Calculated properties

Task: estimate the HSE06 result for O at the C position next to a vacancy on the Si sublattice in 4H-silicon carbide (4H polytype, charge 0, spin 1, on the hexagonal site of C and the quasi-cubic site of Si, about Cs symmetry, nucleus: Si with 4 C at 1.82 to 1.90 Å, 1.82 Å from the atom with the most spin, mean of 2 alike, the higher in isotropic coupling's size of 2 such) (remark: the isotropic part lacks core polarization).
Answer: ²⁹Si HFC Axx (principal value of smallest magnitude) 14.3 MHz, ²⁹Si hyperfine parameter A2 (principal values ordered by magnitude) 14.4 MHz and ²⁹Si principal hyperfine coupling constant of largest magnitude 14.7 MHz

Q: What does HSE06 give for a vacancy of N next to interstitial H in β-Si3N4 (P63/m) (charge -1, spin 1/2, on the N site with 3 Si at a mean 1.74 Å, about C1 symmetry, nucleus: Si with 3 N at 1.79 to 1.82 Å, 2.79 Å from the atom with the most spin) (remark: this charge is never the stable one; the isotropic part lacks core polarization)?
A: The ²⁹Si HFC Axx (principal value of smallest magnitude) is 22.9 MHz, the ²⁹Si hyperfine parameter A2 (principal values ordered by magnitude) is 54.1 MHz and the ²⁹Si principal hyperfine coupling constant of largest magnitude is 61.4 MHz.

Q: What does HSE06 give for a substitutional Pd impurity next to interstitial H in diamond cubic silicon (Fd-3m) (charge 0, spin 1/2, about C1 symmetry, nucleus: Si with 3 Si at 2.33 to 2.37 Å, 1 Pd at 2.41 Å and 1 H at 2.57 Å, with the most spin) (remark: the isotropic part lacks core polarization)?
A: The ²⁹Si HFC Axx (principal value of smallest magnitude) is -123 MHz, the ²⁹Si hyperfine parameter A2 (principal values ordered by magnitude) is -123 MHz and the ²⁹Si principal hyperfine coupling constant of largest magnitude is -213 MHz.

Task: estimate the HSE06 result for C at the O position next to Mg at the Si position in quartz (silica) (P3_221) (charge -1, spin 1/2, about C1 symmetry, nucleus: Si with 4 O at 1.60 to 1.63 Å, 2.9 Å from the atom with the most spin) (remark: the isotropic part lacks core polarization).
Answer: ²⁹Si HFC Axx (principal value of smallest magnitude) -11.5 MHz, ²⁹Si hyperfine parameter A2 (principal values ordered by magnitude) -11.7 MHz and ²⁹Si principal hyperfine coupling constant of largest magnitude -18.7 MHz